When MnS$_2$ (manganese disulphide) [P$\bar{3}$m1] is calculated with LDA, the total magnetic moment per atom is 0.77 μB/atom.
When A15 V$_3$Au [Pm$\bar{3}$n] is calculated with PBEsol+DMFT, the largest long-lived d-shell local moment in the paramagnetic state is 0.506 μB, the maximum equal-time d-shell moment is 1.977 μB and the m*/m$_{band}$ is 1.501.
When KNaIn2As2 [P21/m] (2 + 2 superlattice) is calculated with PBE0, the computed E$_g$ is 1.57 eV.
When SrY$_2$S$_4$ [P2/m] is calculated with r²SCAN, the harmonic mean of the directional hole effective masses is 0.872 m_0.
When VMoGe$_4$ [Cmme] (periodic 2/2 multilayer) is calculated with optPBE-vdW, the average volume per atom is 15.3 Å^3/atom.
We ran GGA-PBEsol on LiNbO3-type ZnGeO3 [R3c] and found that its optical transition energy (median) is 8.953 eV.
We ran r2SCAN+SOC on BaScN$_3$ [Pm$\bar{3}$m] and found that its average volume per atom is 15.7 Å^3/atom.
We ran LDA on Po$_3$AsP [P2/m] (periodic 1/1 multilayer) and found that its computed E$_g$ is 0.00 eV.
We ran HISS on Y$_2$SnGe [C2/m] (periodic 2/2 multilayer) and found that its computed E$_g$ is 0.00 eV.
When SrCaAgMg [P-1] (2 + 2 superlattice) is calculated with HSE, the E$_f$ is -0.14 eV atom⁻¹.
When Mn$_2$Fe$_4$SnSi [P4/mmm] (periodic 1/1 multilayer) is calculated with r²SCAN, the DOS within ~0.4 eV of E$_F$ is 0.899 states/eV per atom and the largest atomic spin magnetic moment is 2.830 μB.
When V$_4$Pt [R$\bar{3}$m] is calculated with GGA-PBEsol, the E$_f$ is -0.28 eV atom⁻¹.